DFT results

- orthorhombic F₅InZr (Imm2): PBEsol E_f -3.10 eV per atom
- triclinic CoPdPt₂ (P1̄): r2SCAN volume per atom 14.5 Å³ per atom
- monoclinic AlF₄GaIn₂O₄ (Cm): PBEsol volume per atom 13.4 Å³ per atom
- Ta2N (P-31m): r²SCAN+SOC calculated electronic band gap 0.00 eV; vs measured: Ta2N (phase not stated): band gap = 0 eV (metallic, no gap)
- CeTaSbO (P4/nmm): SevenNet-l3i5 (machine-learned potential) Hill-averaged shear modulus G_H 25.99 GPa, VRH Young's modulus 71.21 GPa, second-order elastic constant C11 144.6 GPa, second-order elastic constant C12 136.8 GPa, second-order elastic constant C13 83.43 GPa, second-order elastic constant C33 75.86 GPa
- trigonal S₄Se₂Sn₂Zr (P3m1): HSE06+D3(BJ) calculated electronic band gap 1.18 eV
- cubic indium sesquioxide, +2.4% biaxial strain in the (001) plane, other dimensions held: PET-OMAD-S+D3(BJ) (machine-learned potential) total energy per atom referenced to zero strain 15.91 meV per atom, average in-plane normal stress (+ tensile, − compressive) 7.788 GPa
- B20 AlPt: PBEsol lowest zone-center optical phonon frequency (negative if imaginary) 98.61 cm^-1
- monoclinic Ba₂GeTe₄ (P2₁/m): PBEsol+D3(BJ) harmonic mean of the directional hole effective masses 0.291 m0
- Ag2ZnSiS2Se2 (C2): LDA calculated electronic band gap 0.54 eV
- NbTi5C6 (P-3m1): MS-B86bl (remark: doubtful: it includes the strain energy of another functional's geometry) E_f -0.87 eV per atom
- trigonal tin(II) selenide (P3m1), -2.4% biaxial strain in the (0001) plane: HSE06 (remark: doubtful) calculated E_g^dir 1.935 eV; vs measured: unstrained SnSe (Pnma): smallest direct gap = 1.3 eV
- Li3SO4F (P-43m): BLYP maximum phonon frequency at Γ (simulation cell) 1009 cm^-1
- monoclinic Al₃As₄In₃Sb₂ (Cm): WC calculated electronic band gap 0.00 eV
- tetragonal As₂In₄NP (P4̄2m): PBEsol density of electronic states g(E) within roughly 0.2 eV on either side of the Fermi level 0.106 states/eV per atom, Hill-averaged shear modulus G_H 27.55 GPa, VRH Young's modulus 73.16 GPa, second-order elastic constant C11 96.86 GPa, second-order elastic constant C12 57.89 GPa, second-order elastic constant C13 57.51 GPa
- BN (P-6m2), -4.5% uniaxial strain along [1-100], other dimensions held: rVV10 lowest zone-center optical phonon frequency (negative if imaginary) 38.66 cm^-1